Simulation summary

compound & space group & case & theory & remark & minimum direct CB1–CB2 splitting near the CBM (HSE06, up to 5 eV) [eV] \\
\hline
orthorhombic Ba$_{2}$Sc$_{2}$O$_{5}$ & Pbam, orthorhombic & - & HSE06 hybrid DFT & - & 0.06 \\
BaSrInNbO6 & F-43m & - & HSE06 hybrid DFT & - & 0.00 \\
olivine-type CaMgGeO$_{4}$ & - & - & HSE06 hybrid DFT & - & 1.20 \\
tetragonal MgZrN$_{2}$ & I4$_{1}$/amd, tetragonal & - & HSE06 hybrid DFT & - & 2.04 \\
X1-lanthanum monosilicate & - & - & HSE06 hybrid DFT & - & 0.32 \\
double perovskite barium indium tantalate & - & - & HSE06 hybrid DFT & - & 0.00 \\
Aurivillius-phase SBT & Cmc2$_{1}$, orthorhombic & - & HSE06 hybrid DFT & - & 0.03 \\
monoclinic strontium metaniobate & - & - & HSE06 hybrid DFT & - & 0.09 \\
triclinic PrBi$_{7}$Sn$_{6}$O$_{24}$ & P1, triclinic & - & HSE06 hybrid DFT & without spin-orbit coupling & 0.38 \\
tetragonal In$_{2}$Se$_{2}$S & I4$_{1}$md, tetragonal & carriers: electrons & HSE06 hybrid DFT & - & 0.92 \\
BaMg2O3 & Immm & - & HSE06 hybrid DFT & - & 2.21 \\
HfW2O8 & C2/c & - & HSE06 hybrid DFT & - & 0.19 \\